Calculated properties

Within r2SCAN, a Zn atom (bonded to 4 O; 3.54 Å from the defect) at an O vacancy holding two H (charge 0; as two H on metals; the missing O was bonded to 2 In, 1 Ga and 1 Zn; nearest metals Zn at 2.0 Å, Ga at 2.4 Å, In at 2.5 Å, In at 2.5 Å and Ga at 3.3 Å) in low-density a-InGaZnO4 (ρ = 4.75 g/cm³) (remark: such values missed their lab check; a learned potential made the glass) is found to have a quadrupole coupling C_Q of ⁶⁷Zn of 35.1 MHz and a field-gradient asymmetry η of 0.29.
Within LAK on r2SCAN geometries, a Zn atom (bonded to 5 O; 3.94 Å from the defect) at interstitial H (charge -1; as a hydroxyl; nearest metals Ga at 2.3 Å, Zn at 2.4 Å, Zn at 2.5 Å, Ga at 2.6 Å and In at 2.8 Å) in amorphous 1:1:2 indium-gallium-zinc oxide (remark: such values missed their lab check; a learned potential made the glass; metals trap two of the electrons, and in HSE06 such forms are almost never as stable as charge +1; includes a lasting rearrangement of the glass) is found to have a quadrupole coupling C_Q of ⁶⁷Zn of 18.3 MHz.
A Zn atom (bonded to 4 O; 2.46 Å from the defect) at interstitial H (charge -1; as a hydroxyl; nearest metals Ga at 2.4 Å, Zn at 2.5 Å, Zn at 2.6 Å, Zn at 2.7 Å and Ga at 2.9 Å) in amorphous 1:3:6 indium-gallium-zinc oxide was studied in HSE06 on r2SCAN geometries (remark: such values missed their lab check; a learned potential made the glass; metals trap two of the electrons, and in HSE06 such forms are almost never as stable as charge +1; includes a lasting rearrangement of the glass), where its quadrupole coupling C_Q of ⁶⁷Zn equals 21.2 MHz.
A Zn atom (bonded to 4 O; 3.61 Å from the defect) at an O vacancy (charge +2; the missing O was bonded to 2 In and 2 Zn; nearest metals In at 2.5 Å, Zn at 2.6 Å, Zn at 2.6 Å, Zn at 2.6 Å and In at 2.7 Å) in amorphous 5:1:6 indium-gallium-zinc oxide was studied in HSE06 on r2SCAN geometries (remark: such values missed their lab check; a learned potential made the glass), where its quadrupole coupling C_Q of ⁶⁷Zn equals -14.4 MHz.